amorphous indium gallium zinc oxide with an atomic ratio of In:Ga:Zn = 3:1:2, H atom (neighbours Zn at 1.62 Å (which has 3 O), In at 2.07 Å (5 O); nearest O at 2.64 and 2.76 Å) at an O vacancy holding one H (charge -1; as H on metal; the missing O was bonded to 1 In, 1 Ga and 2 Zn; nearest metals Ga at 2.0 Å, Zn at 2.1 Å, Zn at 2.1 Å, In at 2.5 Å and Ga at 3.3 Å) by LAK on r2SCAN geometries (remark: such values missed their lab check, which had only other elements; a learned potential made the glass; it may ionize in a larger cell; metals trap two of the electrons, and in HSE06 such forms are almost never as stable as charge +1) => ²H C_Q 0.069 MHz, EFG asymmetry parameter η 0.15
amorphous In-Ga mixed oxide with a molar In-to-Ga ratio of 2:1, H atom (of a hydroxyl; nearest O at 1.006 and 1.50 Å; its O has In at 2.15 Å (which has 5 O), In at 2.18 Å (7 O), In at 2.32 Å (5 O)) at interstitial H (charge -1; as a hydroxyl; nearest metals Ga at 2.4 Å, In at 2.5 Å, In at 2.7 Å, In at 2.7 Å and In at 2.8 Å) by LAK on r2SCAN geometries (remark: such values missed their lab check, which had only other elements; a learned potential made the glass; metals trap two of the electrons, and in HSE06 such forms are almost never as stable as charge +1) => ²H C_Q 0.163 MHz, EFG asymmetry parameter η 0.03
amorphous indium gallium zinc oxide with an atomic ratio of In:Ga:Zn = 10:1:1, H atom (of a hydroxyl; nearest O at 0.977 and 1.91 Å; its O has In at 2.23 Å (which has 6 O), In at 2.26 Å (6 O), In at 2.48 Å (6 O)) at interstitial H (charge -1; as a hydroxyl; nearest metals In at 2.4 Å, In at 2.7 Å, In at 2.8 Å, Ga at 2.9 Å and In at 3.4 Å) by LAK on r2SCAN geometries (remark: such values missed their lab check, which had only other elements; a learned potential made the glass; the structure isn't a minimum in HSE06; it may ionize in a larger cell; metals trap two of the electrons, and in HSE06 such forms are almost never as stable as charge +1; includes a lasting rearrangement of the glass) => ²H C_Q 0.260 MHz, EFG asymmetry parameter η 0.03
low-density non-crystalline InGaZnO<sub>4</sub> (mass density 5.53 g/cm³), H atom (of a hydroxyl; nearest O at 0.983 and 1.66 Å; its O has Ga at 1.88 Å (which has 4 O), Zn at 2.00 Å (3 O)) at two interstitial H from a split H2 (charge 0; as one H on metal and a hydroxyl; the metals nearest to either H are Zn at 1.7 Å, Zn at 1.7 Å, Zn at 2.3 Å, Ga at 2.4 Å and Ga at 2.6 Å) by r2SCAN (remark: such values missed their lab check, which had only other elements; a learned potential made the glass) => ²H C_Q 0.232 MHz, EFG asymmetry parameter η 0.02
amorphous Ga-Zn mixed oxide with a molar Ga-to-Zn ratio of 5:1, H atom (neighbours Ga at 1.61 Å (which has 3 O), Zn at 1.73 Å (3 O); nearest O at 2.39 and 2.66 Å) at an O vacancy holding two H (charge 0; as two H on metals; the missing O was bonded to 2 Ga and 1 Zn; nearest metals Ga at 1.7 Å, Ga at 1.9 Å, Zn at 2.0 Å, Ga at 3.0 Å and Ga at 3.2 Å) by HSE06 on r2SCAN geometries (remark: such values missed their lab check, which had only other elements; a learned potential made the glass) => ²H C_Q 0.103 MHz, EFG asymmetry parameter η 0.04
amorphous indium gallium zinc oxide with an atomic ratio of In:Ga:Zn = 2:1:1, H atom (neighbours In at 1.79 Å (which has 4 O), Zn at 1.88 Å (3 O); nearest O at 2.38 and 2.39 Å) at an O vacancy holding one H (charge -1; as H on metal; the missing O was bonded to 1 In, 2 Ga and 1 Zn; nearest metals Ga at 1.6 Å, Ga at 1.6 Å, Zn at 2.1 Å, In at 2.1 Å and In at 3.7 Å) by LAK on r2SCAN geometries (remark: such values missed their lab check, which had only other elements; a learned potential made the glass; it may ionize in a larger cell; metals trap two of the electrons, and in HSE06 such forms are almost never as stable as charge +1) => ²H C_Q 0.070 MHz, EFG asymmetry parameter η 0.09
amorphous indium gallium zinc oxide with an atomic ratio of In:Ga:Zn = 1:4:1, H atom (of a hydroxyl; nearest O at 1.022 and 1.52 Å; its O has Ga at 1.91 Å (which has 5 O), In at 2.22 Å (5 O), Ga at 2.30 Å (5 O)) at interstitial H (charge +1; as a hydroxyl; nearest metals Ga at 2.3 Å, In at 2.5 Å, In at 2.5 Å, Ga at 2.6 Å and Ga at 2.8 Å) by LAK on r2SCAN geometries (remark: such values missed their lab check, which had only other elements; a learned potential made the glass) => ²H C_Q 0.138 MHz, EFG asymmetry parameter η 0.14
amorphous In-Ga mixed oxide with a molar In-to-Ga ratio of 1:2, H atom (neighbours Ga at 1.70 Å (which has 3 O), Ga at 1.79 Å (4 O); nearest O at 2.54 and 2.61 Å) at an O vacancy holding one H (charge +1; as H on metal; the missing O was bonded to 1 In and 3 Ga; nearest metals Ga at 1.9 Å, Ga at 1.9 Å, Ga at 2.4 Å, In at 2.7 Å and Ga at 3.2 Å) by r2SCAN (remark: such values missed their lab check, which had only other elements; a learned potential made the glass) => ²H C_Q 0.062 MHz, EFG asymmetry parameter η 0.29
amorphous In-Ga mixed oxide with a molar In-to-Ga ratio of 3:1, H atom (neighbours In at 1.84 Å (which has 5 O), In at 2.31 Å (6 O); nearest O at 2.32 and 2.36 Å) at interstitial H (charge -1; as H on metal; nearest metals In at 1.8 Å, In at 2.3 Å, Ga at 2.4 Å, Ga at 2.6 Å and Ga at 2.9 Å) by r2SCAN (remark: such values missed their lab check, which had only other elements; a learned potential made the glass; it may ionize in a larger cell; usually not the lowest form at this charge) => ²H C_Q 0.040 MHz, EFG asymmetry parameter η 0.40
amorphous Ga-Zn mixed oxide with a molar Ga-to-Zn ratio of 1:1, H atom (neighbours Ga at 1.66 Å (which has 4 O), Zn at 1.84 Å (4 O); nearest O at 2.47 and 2.49 Å) at an O vacancy holding one H (charge -1; as H on metal; the missing O was bonded to 2 Ga and 1 Zn; nearest metals Zn at 1.7 Å, Ga at 1.9 Å, Zn at 2.5 Å, Zn at 3.0 Å and Ga at 3.1 Å) by HSE06 on r2SCAN geometries (remark: such values missed their lab check, which had only other elements; a learned potential made the glass; metals trap two of the electrons; includes a lasting rearrangement of the glass) => ²H C_Q 0.044 MHz, EFG asymmetry parameter η 0.85
amorphous indium gallium zinc oxide with an atomic ratio of In:Ga:Zn = 1:3:6, H atom (neighbours Ga at 1.67 Å (which has 3 O), Ga at 1.68 Å (3 O); nearest O at 2.65 and 2.77 Å) at an O vacancy holding two H (charge 0; as two H on metals; the missing O was bonded to 2 Ga and 1 Zn; nearest metals Ga at 1.8 Å, Ga at 1.9 Å, Zn at 2.5 Å, Ga at 2.6 Å and Zn at 3.2 Å) by LAK on r2SCAN geometries (remark: such values missed their lab check, which had only other elements; a learned potential made the glass) => ²H C_Q 0.088 MHz, EFG asymmetry parameter η 0.26
amorphous indium gallium zinc oxide with an atomic ratio of In:Ga:Zn = 1:3:2, H atom (of a hydroxyl; nearest O at 0.993 and 1.56 Å; its O has Zn at 1.91 Å (which has 4 O), Zn at 2.01 Å (4 O), Zn at 2.09 Å (5 O)) at interstitial H (charge +1; as a hydroxyl; nearest metals Ga at 2.3 Å, Zn at 2.4 Å, Zn at 2.4 Å, Ga at 2.7 Å and Zn at 2.7 Å) by r2SCAN (remark: such values missed their lab check, which had only other elements; a learned potential made the glass) => ²H C_Q 0.196 MHz, EFG asymmetry parameter η 0.08
amorphous indium gallium zinc oxide with an atomic ratio of In:Ga:Zn = 5:1:6, H atom (neighbours Zn at 1.81 Å (which has 3 O), In at 1.93 Å (5 O); nearest O at 2.76 and 2.79 Å) at an O vacancy holding one H (charge +1; as H on metal; the missing O was bonded to 2 In and 2 Zn; nearest metals Zn at 1.7 Å, In at 2.0 Å, In at 2.6 Å, Zn at 2.8 Å and Zn at 3.0 Å) by LAK on r2SCAN geometries (remark: such values missed their lab check, which had only other elements; a learned potential made the glass) => ²H C_Q 0.059 MHz, EFG asymmetry parameter η 0.23
amorphous indium gallium zinc oxide with an atomic ratio of In:Ga:Zn = 5:1:3, H atom (neighbours Zn at 1.70 Å (which has 3 O), In at 1.89 Å (5 O); nearest O at 2.48 and 2.53 Å) at interstitial H (charge -1; as H on metal; nearest metals Zn at 1.7 Å, In at 1.9 Å, Zn at 2.5 Å, Ga at 2.9 Å and In at 3.2 Å) by r2SCAN (remark: such values missed their lab check, which had only other elements; a learned potential made the glass; usually not the lowest form at this charge) => ²H C_Q 0.042 MHz, EFG asymmetry parameter η 0.60
amorphous In-Ga mixed oxide with a molar In-to-Ga ratio of 1:1, H atom (of a hydroxyl; nearest O at 1.004 and 1.64 Å; its O has Ga at 1.94 Å (which has 4 O), In at 2.28 Å (6 O), In at 2.40 Å (4 O)) at interstitial H (charge -1; as a hydroxyl; nearest metals Ga at 2.3 Å, Ga at 2.6 Å, In at 2.6 Å, Ga at 2.6 Å and In at 2.7 Å) by r2SCAN (remark: such values missed their lab check, which had only other elements; a learned potential made the glass; metals trap two of the electrons, and in HSE06 such forms are almost never as stable as charge +1; includes a lasting rearrangement of the glass) => ²H C_Q 0.180 MHz, EFG asymmetry parameter η 0.07
amorphous In-Zn mixed oxide with a molar In-to-Zn ratio of 2:1, H atom (neighbours In at 1.77 Å (which has 4 O), In at 2.41 Å (3 O); nearest O at 2.43 and 2.69 Å) at an O vacancy with one H 2.8 Å away (charge -1; as H on metal; the missing O was bonded to 3 In; the metals nearest to the vacant site are In at 1.4 Å, Zn at 2.0 Å, Zn at 2.4 Å, In at 2.5 Å and Zn at 3.2 Å) by r2SCAN (remark: such values missed their lab check, which had only other elements; a learned potential made the glass; the structure isn't a minimum in HSE06; it may ionize in a larger cell; metals trap two of the electrons, and in HSE06 such forms are almost never as stable as charge +1) => ²H C_Q 0.048 MHz, EFG asymmetry parameter η 0.21